First-principles data

Compound, Symmetry, Case, Theory, Remark, Result
Cu3RuO6, R-3, -, "r2SCAN+DMFT at 600 K, paramagnetic, with an assumed rate for phonons", -, dc resistivity ρ at T = 600 K (DMFT) 326 μΩ cm; DMFT Seebeck coefficient at 600 K -23 μV/K
orthorhombic MgMnB4, #55, "double counting: fixed, bands: r2scan, kelvin: 600", "r2SCAN+DMFT at 600 K with a fixed double counting, paramagnetic, with an assumed rate for phonons", -, dc resistivity ρ at T = 600 K (DMFT) 395 μΩ cm
orthorhombic perovskite CaIrO3, -, "double counting: following, bands: r2scan, kelvin: 600", "r2SCAN+DMFT at 600 K, paramagnetic, with an assumed rate for phonons", with mostly assumed scattering, dc resistivity ρ at T = 600 K (DMFT) 173 μΩ cm
orthorhombic DyMnB4, #55, "double counting: fixed, bands: r2scan, kelvin: 600", "r2SCAN+DMFT at 600 K with a fixed double counting, paramagnetic, with an assumed rate for phonons", with mostly assumed scattering, dc resistivity ρ at T = 600 K (DMFT) 173 μΩ cm
monoclinic LiNi6O7, #12, "double counting: following, bands: r2scan, kelvin: 600", "r2SCAN+DMFT at 600 K, paramagnetic, with an assumed rate for phonons", -, dc resistivity ρ at T = 600 K (DMFT) 368 μΩ cm
cubic La4Rh6O19, #197, "double counting: following, bands: r2scan, kelvin: 600", "r2SCAN+DMFT at 600 K, paramagnetic, with an assumed rate for phonons", -, dc resistivity ρ at T = 600 K (DMFT) 552 μΩ cm; DMFT Seebeck coefficient at 600 K 30 μV/K
Mn3Al2Si4, Cmcm, "double counting: fixed, bands: r2scan, kelvin: 600", "r2SCAN+DMFT at 600 K with a fixed double counting, paramagnetic, with an assumed rate for phonons", with mostly assumed scattering, dc resistivity ρ at T = 600 K (DMFT) 222 μΩ cm
Heusler Co2TaSn, -, "double counting: fixed, bands: r2scan, kelvin: 600", "r2SCAN+DMFT at 600 K with a fixed double counting, paramagnetic, with an assumed rate for phonons", with mostly assumed scattering, dc resistivity ρ at T = 600 K (DMFT) 103 μΩ cm
orthorhombic Fe5Ga, #65, -, "r2SCAN+DMFT at 600 K with a fixed double counting, paramagnetic, with an assumed rate for phonons", -, dc resistivity ρ at T = 600 K (DMFT) 115 μΩ cm; DMFT Seebeck coefficient at 600 K 6 μV/K
CoNiB, Fmmm, "double counting: fixed, bands: r2scan, kelvin: 600", "r2SCAN+DMFT at 600 K with a fixed double counting, paramagnetic, with an assumed rate for phonons", with mostly assumed scattering, dc resistivity ρ at T = 600 K (DMFT) 53 μΩ cm